crystal; space group; case; method; result
SiSn; R-3m; Ga substituting for Si, 1 in 14; DFT-PBEsol; ΔE_sub -0.80 eV
InGaN2; R-3m; (010) surface, 7.9 Å film; DFT-PBE; surface energy 1.38 J m⁻²
TiSiO4; Cmmm, No. 65; -; MACE-MPA-0+D3(BJ) (machine-learned potential); lowest zone-centre optic mode frequency (negative when imaginary) 179.7 cm-1
(10-10)-oriented CdZn2Mg3Te6 surface; P31m, No. 157; 13.4 Å slab; DFT-r2SCAN; "average distance from each atom to its closest neighbor 2.679 angstrom; extent of the slab's atomic coordinates along the surface normal 11.73 angstrom; minimum distance between any two atoms 2.570 angstrom"
MoTaC2; P-6m2, No. 187; N_C center, 1 out of 24; DFT (LDA); electronic density of states near the Fermi level (within about 0.4 eV) 0.475 states/eV per atom
Mg2SSe; P-4m2; P substituting for Se, 1 in 8; DFT-PBEsol; "M_tot per cell 0.999 μ_B; maximum site-projected spin moment 0.267 μ_B"
(100)-oriented Al6Ag surface; C2/m, No. 12; 13.0 Å slab; DFT-PBEsol; workfunction 4.36 eV
half-Heusler TaFeSb; F-43m; -; DFT-r2SCAN; mean atomic volume 17.3 Å^3/atom